Computed values

Within r²SCAN, a neutral Pd vacancy (site 3 of 5) in NbFePd14 (P4/mmm) (32-atom cell) (remark: doubtful) is found to have a net spin moment of the cell of 9.438 μB. Bi substituting for Cd (BiCd) in tetragonal K2CaCdSb2 (P-4m2, #115) (1 in 4) was studied in TM (remark: doubtful: the moment doesn't fit the electron count, so bands are partly filled on this k-mesh), where its net spin moment of the cell equals 0.704 μB and its largest spin moment on one atom equals 0.138 μB. Within PBEsol+SOC, Bi substituting for Mg (BiMg) (site 2 of 2) in orthorhombic magnesium monosulfide (Pmmn, #59) (1 in 24) is found to have a net spin moment of the cell of 0.973 μB and a largest orbital moment on one atom, in size of 0.093 μB. A neutral Se vacancy (site 2 of 3) in a sheet of Hf2SSe3 (36-atom cell) was studied in HSE12 (remark: doubtful), where its net spin moment of the cell equals 0.000 μB. Si substituting for In (SiIn) in monoclinic indium orthoniobate (P2/c, #13) (1 in 4) was studied in PBEsol (remark: doubtful), where its net spin moment of the cell equals 0.500 μB and its largest spin moment on one atom equals 0.081 μB. Ga substituting for Mn in CaMn2Bi2 (P-3m1) (1 in 12) was studied in HSE06, where its net spin moment of the cell equals 6 μB and its largest spin moment on one atom equals 4.674 μB. Within r2SCAN+rVV10, Ta substituting for Se in beta-InSe (P63/mmc) (1 in 16) is found to have a net spin moment of the cell of 0.971 μB and a largest spin moment on one atom of 0.431 μB. Ge substituting for Ga (GeGa) in SC16 gallium monoarsenide (Pa-3, #205) (6.25% Ge) was studied in r²SCAN (remark: doubtful: the k-mesh, or the interpolation on it, may be too coarse), where its net spin moment of the cell equals 0.926 μB and its largest spin moment on one atom equals 0.101 μB. W substituting for Ca in cubic antiperovskite Ca3GeO (Pm-3m) (1 in 24) was studied in r²SCAN (remark: doubtful: the moment doesn't fit the electron count, so bands are partly filled on this k-mesh), where its net spin moment of the cell equals 3 μB and its largest spin moment on one atom equals 1.715 μB. The neutral Cl self-interstitial (Cl_i) in haydeeite (MgH6Cu3O6Cl2) (36-atom cell) was studied in HLE17 (remark: doubtful: the moment doesn't fit the electron count, so bands are partly filled on this k-mesh), where its net spin moment of the cell equals 5.429 μB and its largest spin moment on one atom equals 0.523 μB. Br substituting for O (4-fold site) in fergusonite YNbO4 (C2/c) (1 in 16) was studied in r²SCAN, where its net spin moment of the cell equals 0.999 μB and its largest spin moment on one atom equals 0.630 μB. Zn substituting for In (site 2 of 6) in In6Se5S (P3m1) (1 in 18) was studied in HSE06+D3(BJ) (remark: doubtful), where its net spin moment of the cell equals 1 μB. A neutral vacant Ge site (VGe) in orthorhombic HfGeSiN4 (I212121, #24) (28-atom cell) was studied in MGGAC (remark: doubtful: the cell, or its vacuum, may be too small for this result), where its net spin moment of the cell equals 2 μB and its largest spin moment on one atom equals 0.530 μB. Within PBEsol, the neutral Cs self-interstitial (Cs_i) in tetragonal cesium strontium trifluoride (P4/mbm, #127) (30-atom cell) (remark: doubtful) is found to have a net spin moment of the cell of 0.333 μB and a largest spin moment on one atom of 0.032 μB. Si substituting for S (SiS) in zincblende beryllium monosulfide (F-43m, #216) (1 in 27) was studied in PBEsol+SOC, where its net spin moment of the cell equals 1.999 μB, its largest spin moment on one atom equals 0.398 μB and its largest orbital moment on one atom, in size equals 0.004 μB. Within WC, Fe substituting for Sn (FeSn) in orthorhombic strontium tin oxide (Imma, #74) (1 in 6) is found to have a net spin moment of the cell of 4 μB and a largest spin moment on one atom of 3.273 μB. Within HSE06, Li substituting for Mg (LiMg) in orthorhombic dimagnesium tricarbide (Pnnm, #58) (1 in 16) (remark: doubtful) is found to have a net spin moment of the cell of 0.249 μB and a largest spin moment on one atom of 0.028 μB. Within PBEsol, Pb substituting for Ga (PbGa) in tetragonal ordered In0.5Ga0.25Al0.25As (I-42m, #121) (1 in 5) (remark: doubtful) is found to have a net spin moment of the cell of 0.245 μB and a largest spin moment on one atom of 0.024 μB. Within WC, N substituting for O (NO) (site 2 of 8) in monoclinic ordered Sn0.25Ge0.25Si0.5O2 (Pm, #6) (12.5% N) is found to have a net spin moment of the cell of 1 μB and a largest spin moment on one atom of 0.570 μB. A neutral I vacancy (site 2 of 2) in MoTlOI4 (P1) (28-atom cell) was studied in PBEsol+SOC (remark: not the ground state; doubtful: the moment doesn't fit the electron count, so bands are partly filled on this k-mesh), where its net spin moment of the cell equals 4.467 μB, its largest spin moment on one atom equals 1.166 μB and its largest orbital moment on one atom, in size equals 0.068 μB. Within LDA, the neutral Ta self-interstitial (Ta_i) in monoclinic tantalum(IV) chloride (C2/m, #12) (40-atom cell) is found to have a net spin moment of the cell of 0.998 μB and a largest spin moment on one atom of 0.181 μB. A neutral vacant Mg site (VMg) in hexagonal caesium magnesium bromide (P63/mmc, #194) (30-atom cell) was studied in r2SCAN+D3(BJ), where its net spin moment of the cell equals 2 μB and its largest spin moment on one atom equals 0.181 μB. A neutral vacant Mg site (VMg) (site 1 of 3) in monoclinic Mg3Cd3S5Se (Pm, #6) (24-atom cell) was studied in SCAN (remark: doubtful: the moment doesn't fit the electron count, so bands are partly filled on this k-mesh), where its net spin moment of the cell equals 1.611 μB and its largest spin moment on one atom equals 0.346 μB. Cr substituting for Mg (6-fold site) in Mg3Nb6O11 (P-3m1) (1 in 6) was studied in DD-RSH-CAM (remark: doubtful), where its net spin moment of the cell equals 2 μB. Within HSE06, a neutral Co-on-Ir antisite in Ti4Ir2Co (R-3m) (28-atom cell) (remark: doubtful) is found to have a net spin moment of the cell of 3.495 μB. A neutral vacant Ba site (VBa) in Dion–Jacobson layered perovskite CsBa2Nb3O10 (32-atom cell) was studied in SCAN, where its net spin moment of the cell equals 2 μB and its largest spin moment on one atom equals 0.513 μB. A neutral Mg antisite on the Ti site (MgTi) in tetragonal MgTiCu4 (P4/mmm, #123) (24-atom cell) was studied in MS1 (remark: doubtful), where its net spin moment of the cell equals 1.256 μB. Ni substituting for Fe (NiFe) in tavorite FeSO4F (C2/c, #15) (1 in 4) was studied in r2SCAN+rVV10 (remark: not the ground state), where its net spin moment of the cell equals 16 μB and its largest spin moment on one atom equals 4.122 μB. C substituting for N (site 6 of 8) in YScN2 (Pmm2) (1 in 16) was studied in PBEsol (remark: doubtful), where its net spin moment of the cell equals 0.376 μB and its largest spin moment on one atom equals 0.149 μB. Ge substituting for N (GeN) (next to 3 Ga and 1 Sc) in trigonal ScIn2Ga3N6 (P3m1, #156) (1 in 24) was studied in EV93 (remark: doubtful), where its net spin moment of the cell equals 0.009 μB and its largest spin moment on one atom equals 0.001 μB. Within r²SCAN, Mn substituting for Pt (MnPt) in orthorhombic TiPtSi (Pnma, #62) (1 in 8) is found to have a net spin moment of the cell of 3.063 μB and a largest spin moment on one atom of 3.051 μB. Within revTPSS, Sn substituting for vanadium (Sn_V) in monoclinic calcium metavanadate (C2/m, #12) (1 in 6) is found to have a net spin moment of the cell of 1 μB and a largest spin moment on one atom of 0.699 μB.